Relaxed structures from a DFT study of interstitial C near the interface of nitrided SiO2 on 4H-SiC(11-20)

They can include metastable forms and reference structures, such as a clean host or a free molecule. Learned potentials proposed many of the starting structures, and made any amorphous part.

A periodic cell (C69H4N12O60Si107, charge -1, net moment 1 μB), relaxed in HSE06:
252
Lattice="10.6618 0 0 0 10.0772 0 0.2082 1.0451 27.3764" pbc="T T T"
C 2.708 2.235 0.674
Si 0.913 2.967 0.722
N 10.163 7.324 0.748
Si 2.607 0.344 0.792
Si 7.985 0.444 0.766
Si 6.26 2.896 0.834
N 0.921 4.724 0.837
Si 4.602 5.325 0.843
Si 6.228 7.848 0.779
Si 1.06 8.139 0.815
C 6.274 9.724 0.767
N 7.84 2.183 0.958
N 6.206 4.639 0.952
N 4.653 7.078 0.96
N 0.989 9.858 1.026
Si 9.055 7.799 2.118
C 10.67 2.237 2.223
Si 8.878 2.887 2.239
Si 7.205 5.309 2.245
Si 1.795 5.358 2.226
C 7.247 7.209 2.186
C 3.619 9.727 2.228
C 8.958 9.74 2.182
Si 5.37 0.316 2.266
Si 0.024 0.371 2.303
C 5.336 2.198 2.301
Si 3.58 2.828 2.283
C 3.568 4.717 2.277
C 8.877 4.683 2.27
C 1.891 7.245 2.25
Si 3.667 7.809 2.252
Si 9.787 5.308 3.708
C 9.851 7.223 3.735
Si 2.709 0.279 3.787
Si 8.059 0.281 3.765
C 2.68 2.177 3.789
C 8.044 2.166 3.803
Si 0.906 2.833 3.776
Si 6.27 2.819 3.808
C 0.93 4.713 3.775
C 6.253 4.71 3.809
Si 4.49 5.329 3.809
C 4.536 7.228 3.807
Si 6.327 7.835 3.756
Si 0.957 7.85 3.783
C 0.927 9.749 3.821
C 6.284 9.726 3.777
Si 0.052 0.29 5.339
Si 5.393 0.282 5.308
C 0.041 2.184 5.324
C 5.37 2.175 5.331
Si 3.594 2.802 5.319
Si 8.927 2.81 5.316
C 3.59 4.691 5.334
C 8.942 4.697 5.324
Si 1.817 5.326 5.307
Si 7.168 5.318 5.312
C 1.849 7.222 5.318
C 7.189 7.215 5.305
Si 3.628 7.844 5.32
Si 8.963 7.834 5.278
C 3.614 9.732 5.321
C 8.946 9.723 5.31
Si 8.053 0.278 6.838
Si 0.934 2.801 6.848
Si 6.268 2.799 6.85
Si 9.827 5.316 6.838
C 9.844 7.211 6.833
Si 0.954 7.837 6.842
Si 6.29 7.834 6.83
C 6.279 9.722 6.845
Si 2.72 0.281 6.853
C 2.709 2.173 6.861
C 8.043 2.172 6.863
C 0.939 4.688 6.852
C 6.272 4.687 6.859
Si 4.497 5.316 6.851
C 4.512 7.212 6.858
C 0.947 9.726 6.874
C 5.377 2.169 8.383
C 10.709 2.167 8.389
Si 3.603 2.793 8.388
Si 8.934 2.792 8.387
C 3.607 4.682 8.389
C 8.94 4.68 8.388
Si 1.832 5.312 8.375
Si 7.168 5.313 8.377
C 1.846 7.207 8.375
C 7.178 7.206 8.368
Si 3.621 7.832 8.383
Si 8.953 7.83 8.361
C 3.612 9.721 8.391
C 8.946 9.719 8.382
Si 5.389 10.353 8.369
Si 10.719 10.352 8.398
C 2.71 2.162 9.934
C 8.041 2.162 9.93
Si 0.932 2.783 9.919
Si 6.266 2.79 9.905
C 0.941 4.671 9.914
C 6.275 4.679 9.916
Si 4.503 5.309 9.91
Si 9.827 5.302 9.912
C 4.518 7.205 9.922
C 9.846 7.198 9.9
Si 0.961 7.822 9.902
Si 6.294 7.828 9.894
C 0.95 9.712 9.946
C 6.282 9.715 9.898
Si 2.724 10.344 9.926
Si 8.057 10.346 9.911
C 5.381 2.169 11.435
C 3.623 4.679 11.447
Si 1.839 5.29 11.434
Si 7.156 5.308 11.444
C 1.858 7.196 11.424
C 7.186 7.204 11.425
Si 8.971 7.822 11.429
Si 5.401 10.345 11.42
C 10.703 2.151 11.454
Si 3.594 2.787 11.464
Si 8.92 2.768 11.471
C 8.927 4.662 11.458
Si 3.637 7.821 11.457
C 3.615 9.717 11.47
C 8.943 9.713 11.453
Si 10.719 10.331 11.485
C 8.02 2.142 13.048
C 2.666 2.159 13.041
Si 0.891 2.736 13.013
Si 6.252 2.786 12.982
C 0.936 4.641 12.979
C 6.27 4.677 13.021
Si 4.486 5.306 12.999
Si 9.851 5.301 12.956
C 4.562 7.188 13.021
C 9.897 7.187 12.96
Si 1.003 7.806 12.972
Si 6.327 7.812 12.976
C 6.297 9.708 12.956
Si 8.073 10.313 13.013
Si 2.707 10.352 13.008
C 0.953 9.694 13.082
N 2.021 7.119 14.235
N 10.576 2.014 14.326
N 5.224 2.153 14.257
N 3.496 4.638 14.311
N 7.331 7.145 14.276
N 9.011 9.588 14.349
Si 1.889 5.386 14.402
Si 8.942 7.824 14.433
Si 5.343 10.468 14.363
Si 8.997 2.779 14.532
Si 3.644 2.886 14.457
C 9.009 4.68 14.539
Si 7.253 5.388 14.459
Si 3.594 7.832 14.478
C 3.649 9.698 14.484
Si 10.598 10.339 14.556
H 3.145 10.055 15.39
O 6.328 10.104 15.578
O 0.929 5.172 15.723
O 9.644 7.113 15.746
H 8.423 2.294 15.806
O 6.492 4.906 15.804
Si 9.99 5.506 15.904
O 4.176 7.311 15.904
O 3.14 2.52 15.977
O 0.441 9.895 16.068
O 4.182 4.648 17.122
Si 5.764 5.008 17.22
Si 6.386 9.964 17.151
Si 3.351 3.293 17.397
O 9.562 5.036 17.392
Si 4.65 7.547 17.424
O 5.129 9.076 17.624
O 7.744 9.233 17.554
O 5.865 6.527 17.744
Si 0.542 9.896 17.697
O 6.445 1.355 17.77
O 1.928 3.539 18.087
O 0.512 1.35 18.168
O 6.42 3.946 18.238
O 1.918 9.237 18.217
O 4.24 2.447 18.459
O 3.472 7.234 18.478
O 10.056 9.103 18.524
Si 5.841 2.51 18.692
Si 1 2.606 19.029
Si 9.9 4.936 18.965
Si 8.508 9.19 18.967
O 0.476 5.919 19.329
Si 2.729 8.384 19.328
O 10.326 3.437 19.386
O 7.924 7.919 19.764
O 8.648 5.4 19.885
O 8.208 10.487 19.888
O 3.871 9.294 20.004
O 6.281 2.249 20.204
O 1.872 2.178 20.311
O 1.823 7.754 20.514
Si 8.47 6.772 20.745
Si 0.688 6.642 20.766
Si 7.158 1.088 20.917
O 9.936 7.299 21.208
Si 4.506 9.665 21.436
O 6.085 10.047 21.401
Si 2.328 1.758 21.793
O 3.67 0.878 21.9
O 1.019 5.542 21.916
O 7.495 6.541 21.998
O 8.032 1.785 22.075
O 1.066 0.95 22.413
O 4.305 8.386 22.38
O 9.652 3.914 22.57
O 2.688 3.039 22.717
O 6.983 4.074 22.732
Si 8.277 3.12 22.958
Si 10.783 4.949 23.143
Si 6.819 5.621 23.164
O 5.281 6.097 23.329
Si 4.689 7.567 23.714
O 10.067 6.176 23.873
Si 0.888 10.656 23.986
O 1.5 9.189 24.198
Si 2.26 3.185 24.277
O 1.053 4.255 24.254
O 5.882 8.381 24.416
O 10.008 10.69 24.404
O 8.412 2.681 24.507
O 7.599 5.742 24.586
O 3.381 7.455 24.642
O 8.574 8.094 24.723
O 1.702 1.747 24.786
O 7.417 10.392 24.9
Si 8.959 6.546 24.974
Si 8.726 1.233 25.151
O 3.458 3.683 25.223
Si 7.21 8.823 25.189
Si 2.174 8.275 25.37
O 1.082 7.296 26.049
O 9.479 6.228 26.474
O 8.993 1.278 26.73
Si 4.006 4.037 26.708
O 7.042 8.425 26.73
C 2.497 9.359 26.785
O 3.215 10.523 26.82
O 5.557 3.51 26.891
H 0.418 3.655 26.851
O 4.116 5.665 26.898
Si 10.748 6.847 27.308
H 5.939 11.108 27.252

A periodic cell (C69H4N12O60Si107, charge -1, net moment 1 μB), relaxed in HSE06:
252
Lattice="10.6618 0 0 0 10.0772 0 0.2082 1.0451 27.3764" pbc="T T T"
Si 0.951 2.381 0.439
Si 2.699 0.077 0.647
C 2.823 1.977 0.589
Si 9.841 5.555 0.649
C 0.865 4.942 0.702
Si 6.192 7.805 0.727
C 6.301 9.678 0.739
Si 8.009 0.395 0.756
Si 6.281 2.841 0.8
Si 4.592 5.248 0.815
Si 0.901 7.812 0.811
N 7.865 2.141 0.919
N 6.219 4.59 0.928
N 4.63 7.004 0.933
N 9.905 7.302 0.907
N 1.054 9.563 0.936
C 0.07 2.085 2.135
Si 8.956 2.788 2.147
C 8.936 4.685 2.125
Si 0.089 0.208 2.219
Si 5.39 0.248 2.236
Si 3.594 2.704 2.207
Si 1.849 5.269 2.196
Si 7.17 5.273 2.222
C 7.193 7.168 2.178
Si 3.653 7.716 2.241
Si 8.948 7.848 2.224
C 3.655 9.605 2.181
C 8.954 9.726 2.2
C 5.368 2.129 2.269
C 3.611 4.605 2.26
C 1.88 7.151 2.259
Si 2.729 0.193 3.729
C 2.708 2.091 3.74
Si 0.935 2.739 3.696
Si 9.836 5.281 3.708
Si 6.298 7.787 3.749
Si 8.079 0.269 3.756
C 8.088 2.165 3.752
Si 6.294 2.762 3.77
C 0.944 4.628 3.753
C 6.297 4.651 3.786
Si 4.509 5.245 3.781
C 4.526 7.145 3.796
C 9.835 7.185 3.766
Si 0.967 7.781 3.773
C 0.949 9.667 3.784
C 6.302 9.683 3.76
Si 0.069 0.237 5.298
Si 5.402 0.23 5.285
C 0.065 2.128 5.276
C 5.394 2.124 5.299
Si 3.609 2.735 5.275
Si 8.957 2.764 5.285
C 3.61 4.622 5.309
C 8.956 4.651 5.279
Si 1.832 5.253 5.282
Si 7.182 5.275 5.298
C 1.849 7.152 5.308
C 7.186 7.17 5.291
Si 3.625 7.778 5.302
Si 8.959 7.795 5.293
C 3.625 9.669 5.286
C 8.955 9.687 5.295
C 2.725 2.121 6.828
C 8.059 2.133 6.83
Si 0.949 2.749 6.81
Si 6.281 2.753 6.823
C 0.951 4.636 6.833
C 6.284 4.642 6.836
Si 4.505 5.264 6.828
Si 9.843 5.274 6.813
C 4.514 7.161 6.842
C 9.846 7.168 6.833
Si 0.96 7.786 6.826
Si 6.289 7.79 6.817
C 0.956 9.676 6.843
C 6.287 9.679 6.826
Si 2.73 10.306 6.82
Si 8.064 10.316 6.822
Si 5.395 10.313 8.349
C 5.388 2.129 8.358
C 10.721 2.125 8.359
Si 3.612 2.75 8.36
Si 8.946 2.752 8.361
C 3.615 4.638 8.368
C 8.948 4.641 8.359
Si 1.839 5.269 8.356
Si 7.175 5.274 8.358
C 1.85 7.164 8.361
C 7.182 7.167 8.353
Si 3.624 7.789 8.366
Si 8.956 7.791 8.354
C 3.619 9.679 8.367
C 8.953 9.68 8.365
Si 0.066 10.31 8.372
C 2.718 2.127 9.911
C 8.049 2.129 9.906
Si 0.939 2.746 9.894
Si 6.273 2.756 9.883
C 0.946 4.636 9.896
C 6.281 4.645 9.898
Si 4.507 5.273 9.891
Si 9.833 5.268 9.891
C 4.521 7.17 9.906
C 9.85 7.163 9.888
Si 0.965 7.787 9.886
Si 6.296 7.794 9.879
C 0.955 9.677 9.926
C 6.287 9.682 9.881
Si 2.73 10.309 9.903
Si 8.063 10.313 9.893
C 5.387 2.142 11.416
C 10.708 2.122 11.432
Si 3.598 2.758 11.446
C 8.93 4.635 11.439
C 3.626 4.651 11.429
Si 1.841 5.261 11.418
Si 7.159 5.28 11.428
C 1.86 7.168 11.409
C 7.188 7.176 11.409
Si 3.64 7.792 11.441
Si 8.974 7.794 11.414
C 8.948 9.686 11.436
Si 5.406 10.318 11.404
Si 8.925 2.74 11.451
C 3.619 9.69 11.451
Si 10.724 10.303 11.468
Si 9.85 5.279 12.942
C 9.9 7.165 12.943
C 6.302 9.688 12.943
C 2.669 2.139 13.028
C 8.023 2.122 13.03
Si 0.893 2.715 12.993
Si 6.254 2.766 12.965
C 0.935 4.619 12.963
C 6.272 4.656 13.008
Si 4.487 5.284 12.983
C 4.564 7.166 13.009
Si 1.005 7.784 12.956
Si 6.329 7.792 12.96
Si 2.711 10.332 12.99
Si 8.078 10.294 12.996
C 0.957 9.672 13.071
N 5.223 2.138 14.239
N 2.023 7.101 14.22
N 10.577 2 14.306
N 3.494 4.621 14.295
N 7.335 7.134 14.256
N 9.016 9.573 14.333
Si 1.887 5.368 14.387
Si 7.249 5.379 14.449
Si 8.946 7.812 14.412
Si 5.349 10.454 14.352
Si 8.998 2.763 14.517
Si 3.645 2.871 14.45
C 9.005 4.666 14.531
Si 3.594 7.819 14.463
C 3.654 9.684 14.466
Si 10.601 10.328 14.55
H 3.147 10.04 15.371
O 6.335 10.118 15.575
O 0.923 5.16 15.705
O 9.65 7.112 15.724
H 8.424 2.272 15.788
O 6.471 4.946 15.8
Si 9.987 5.505 15.894
O 4.168 7.328 15.901
O 3.149 2.526 15.981
O 0.432 9.914 16.077
O 4.152 4.684 17.101
Si 5.731 5.055 17.211
Si 6.374 10.024 17.154
Si 3.327 3.33 17.394
O 9.553 5.077 17.391
Si 4.619 7.597 17.424
O 5.125 9.117 17.615
O 7.757 9.365 17.586
Si 0.52 9.984 17.709
O 6.379 1.421 17.758
O 5.818 6.566 17.759
O 0.409 1.454 18.123
O 1.894 3.588 18.06
O 6.392 4.003 18.233
O 1.929 9.417 18.258
O 4.205 2.52 18.495
O 3.407 7.335 18.457
O 10.055 9.18 18.561
Si 5.81 2.574 18.704
Si 0.942 2.682 19.006
Si 9.865 5.036 18.974
Si 8.505 9.305 19.008
O 0.422 6.045 19.333
Si 2.719 8.5 19.339
O 10.305 3.546 19.411
O 7.868 8.033 19.764
O 8.598 5.507 19.87
O 3.918 9.31 20.046
O 8.237 10.598 19.953
O 6.284 2.335 20.208
O 1.8 2.208 20.279
O 1.757 7.908 20.498
Si 8.397 6.872 20.74
Si 0.624 6.796 20.759
Si 7.176 1.218 20.969
O 9.856 7.416 21.215
O 6.111 10.157 21.442
Si 4.526 9.786 21.462
O 3.724 1.054 21.799
Si 2.342 1.867 21.751
O 0.978 5.743 21.931
O 7.4 6.631 21.97
O 8.017 1.988 22.116
O 1.163 1 22.455
O 4.236 8.6 22.511
O 2.688 3.188 22.616
O 9.634 4.145 22.661
O 6.954 4.235 22.903
Si 8.28 3.303 23.045
Si 10.803 5.165 23.206
Si 6.776 5.814 23.241
O 5.242 6.327 23.485
Si 4.848 7.884 23.823
O 10.148 6.35 24.051
O 6.264 8.585 24.072
Si 1.004 10.869 24.056
Si 2.346 3.409 24.19
O 1.205 4.524 24.207
O 10.112 10.804 24.422
O 1.853 9.593 24.515
O 8.522 2.817 24.572
O 7.617 6.026 24.601
O 1.706 2.051 24.772
O 8.785 8.32 24.88
O 7.502 10.572 24.956
O 3.619 3.745 25.103
Si 8.994 6.732 25.097
O 3.889 8.162 25.098
Si 8.844 1.358 25.188
Si 7.352 8.989 25.164
Si 2.778 9.149 25.767
O 9.238 6.366 26.628
O 6.897 8.454 26.611
O 3.398 10.412 26.629
Si 4.052 3.937 26.653
O 9.096 1.271 26.77
O 5.628 3.464 26.839
O 1.797 8.393 26.785
H 0.576 2.474 26.876
O 4.115 5.562 26.899
N 0.865 4.944 27.239
H 5.97 11.086 27.232

A periodic cell (C69H4N12O60Si107, charge -2), relaxed in HSE06:
252
Lattice="10.6618 0 0 0 10.0772 0 0.2082 1.0451 27.3764" pbc="T T T"
Si 2.615 0.346 0.746
C 2.709 2.251 0.681
Si 0.919 2.974 0.726
N 10.175 7.328 0.744
Si 1.106 8.158 0.74
Si 7.989 0.437 0.77
Si 6.261 2.89 0.835
N 0.914 4.729 0.842
Si 4.608 5.324 0.842
Si 6.24 7.841 0.785
C 6.281 9.718 0.77
N 7.842 2.177 0.964
N 6.213 4.63 0.955
N 4.692 7.058 0.987
N 1.001 9.875 1.036
Si 9.08 7.794 2.103
C 10.67 2.238 2.229
Si 8.881 2.881 2.241
Si 7.208 5.308 2.244
Si 1.792 5.371 2.221
C 7.267 7.207 2.189
Si 3.644 7.812 2.21
C 3.617 9.726 2.219
C 8.965 9.738 2.186
Si 5.364 0.308 2.26
Si 0.036 0.368 2.297
C 5.335 2.194 2.304
Si 3.577 2.83 2.277
C 3.568 4.718 2.277
C 8.871 4.673 2.287
C 1.873 7.246 2.259
Si 9.791 5.307 3.706
C 9.854 7.22 3.74
Si 6.325 7.831 3.745
Si 2.709 0.272 3.769
Si 8.061 0.276 3.759
C 2.681 2.175 3.789
C 8.042 2.16 3.809
Si 0.907 2.832 3.772
Si 6.269 2.818 3.803
C 0.93 4.71 3.779
C 6.249 4.71 3.811
Si 4.487 5.337 3.8
C 4.53 7.233 3.796
Si 0.961 7.846 3.774
C 0.928 9.746 3.829
C 6.286 9.723 3.778
Si 0.053 0.287 5.335
Si 5.393 0.279 5.3
C 0.04 2.182 5.328
C 5.369 2.174 5.333
Si 3.592 2.801 5.311
Si 8.927 2.808 5.313
C 3.59 4.69 5.334
C 8.941 4.695 5.33
Si 1.817 5.327 5.301
Si 7.168 5.318 5.307
C 1.85 7.222 5.325
C 7.188 7.214 5.306
Si 3.628 7.843 5.306
Si 8.963 7.832 5.27
C 3.613 9.732 5.32
C 8.946 9.72 5.313
Si 2.72 0.279 6.845
Si 8.053 0.276 6.833
Si 0.934 2.8 6.844
Si 6.267 2.798 6.845
Si 4.496 5.316 6.843
Si 9.827 5.315 6.835
C 9.844 7.21 6.836
Si 0.955 7.836 6.838
Si 6.289 7.833 6.823
C 6.278 9.721 6.846
C 2.708 2.172 6.863
C 8.042 2.17 6.866
C 0.939 4.687 6.856
C 6.271 4.686 6.861
C 4.512 7.211 6.857
C 0.947 9.725 6.878
C 5.376 2.168 8.385
C 10.709 2.166 8.392
Si 3.602 2.793 8.383
Si 8.933 2.791 8.384
C 3.607 4.681 8.39
C 8.939 4.679 8.392
Si 1.832 5.312 8.371
Si 7.167 5.312 8.373
C 1.846 7.206 8.38
C 7.178 7.205 8.369
Si 3.621 7.831 8.376
Si 8.953 7.828 8.357
C 3.612 9.721 8.392
C 8.945 9.718 8.384
Si 5.388 10.351 8.364
Si 10.719 10.351 8.395
C 2.709 2.162 9.936
C 8.04 2.161 9.933
Si 0.931 2.782 9.916
Si 6.266 2.79 9.902
C 0.941 4.671 9.916
C 6.275 4.678 9.918
Si 4.503 5.309 9.906
Si 9.827 5.302 9.91
C 4.518 7.205 9.922
C 9.846 7.197 9.902
Si 0.961 7.822 9.9
Si 6.293 7.827 9.891
C 0.95 9.711 9.949
C 6.281 9.714 9.899
Si 2.724 10.343 9.922
Si 8.057 10.345 9.908
C 5.381 2.168 11.437
C 3.623 4.678 11.448
Si 1.838 5.29 11.432
Si 7.156 5.307 11.442
C 1.857 7.196 11.426
C 7.186 7.203 11.426
Si 8.971 7.821 11.427
Si 5.401 10.344 11.417
C 10.702 2.15 11.457
Si 3.593 2.786 11.461
Si 8.919 2.767 11.469
C 8.927 4.662 11.461
Si 3.637 7.82 11.453
C 3.615 9.717 11.471
C 8.943 9.713 11.455
Si 10.719 10.33 11.484
C 2.665 2.159 13.043
Si 0.89 2.736 13.012
Si 6.251 2.785 12.981
C 0.935 4.641 12.981
C 6.269 4.676 13.023
Si 4.485 5.306 12.997
Si 9.851 5.3 12.957
C 4.562 7.188 13.022
C 9.897 7.187 12.962
Si 1.003 7.805 12.971
Si 6.327 7.811 12.974
C 6.297 9.707 12.956
Si 8.074 10.313 13.012
Si 2.708 10.352 13.006
C 8.019 2.141 13.05
C 0.953 9.693 13.086
N 2.021 7.119 14.238
N 10.575 2.014 14.329
N 5.223 2.152 14.259
N 3.495 4.638 14.312
N 7.331 7.146 14.277
Si 1.888 5.386 14.402
Si 8.943 7.824 14.433
N 9.011 9.588 14.352
Si 5.343 10.467 14.363
Si 8.996 2.779 14.532
Si 3.643 2.886 14.456
C 9.008 4.68 14.542
Si 7.252 5.388 14.459
Si 3.594 7.831 14.476
C 3.649 9.697 14.484
Si 10.598 10.339 14.559
H 3.145 10.053 15.391
O 6.329 10.103 15.579
O 0.928 5.173 15.724
O 9.644 7.113 15.747
H 8.424 2.295 15.807
O 6.488 4.912 15.805
Si 9.989 5.506 15.907
O 4.175 7.311 15.903
O 3.137 2.521 15.977
O 0.439 9.899 16.074
O 4.176 4.648 17.123
Si 5.758 5.011 17.221
Si 6.385 9.964 17.152
Si 3.347 3.292 17.399
O 9.565 5.038 17.396
Si 4.643 7.55 17.425
O 5.123 9.079 17.618
O 7.739 9.231 17.56
O 5.857 6.528 17.747
Si 0.538 9.901 17.705
O 6.443 1.358 17.765
O 1.926 3.535 18.091
O 0.504 1.355 18.173
O 6.416 3.947 18.235
O 1.915 9.246 18.224
O 4.24 2.445 18.456
O 3.461 7.239 18.474
O 10.05 9.105 18.524
Si 5.84 2.51 18.692
Si 0.999 2.606 19.043
Si 9.902 4.943 18.973
Si 8.503 9.19 18.975
O 0.476 5.926 19.332
Si 2.728 8.391 19.336
O 10.326 3.443 19.389
O 7.919 7.919 19.769
O 8.646 5.406 19.884
O 8.203 10.491 19.886
O 3.878 9.292 20.004
O 6.283 2.253 20.201
O 1.871 2.176 20.319
O 1.819 7.759 20.515
Si 0.687 6.647 20.776
Si 8.465 6.773 20.757
Si 7.156 1.093 20.925
O 9.933 7.307 21.205
Si 4.505 9.658 21.449
O 6.083 10.053 21.398
Si 2.319 1.752 21.811
O 3.666 0.874 21.894
O 1.014 5.542 21.914
O 7.492 6.536 22.004
O 8.034 1.793 22.071
O 1.057 0.947 22.419
O 4.321 8.371 22.373
O 9.659 3.912 22.566
O 2.69 3.037 22.721
O 6.991 4.075 22.743
Si 8.286 3.122 22.968
Si 10.786 4.949 23.153
Si 6.815 5.623 23.183
O 5.279 6.095 23.338
Si 4.67 7.565 23.736
O 10.054 6.172 23.865
Si 0.904 10.623 24.002
O 1.532 9.164 24.151
Si 2.259 3.178 24.287
O 1.059 4.259 24.255
O 5.887 8.378 24.407
O 10.014 10.666 24.403
O 8.43 2.67 24.508
O 7.602 5.741 24.598
O 3.365 7.46 24.638
O 8.57 8.092 24.715
O 1.686 1.75 24.777
O 7.423 10.39 24.896
Si 8.965 6.55 24.985
Si 8.742 1.217 25.155
O 3.46 3.683 25.225
Si 7.208 8.821 25.189
Si 2.19 8.333 25.433
O 1.083 7.282 26.027
O 9.482 6.23 26.48
O 8.996 1.275 26.733
Si 4.006 4.035 26.714
O 7.051 8.424 26.73
C 2.54 9.349 26.809
O 3.234 10.638 26.775
O 5.56 3.503 26.894
H 0.419 3.656 26.859
O 4.133 5.662 26.895
Si 10.77 6.867 27.29
H 5.933 11.09 27.259
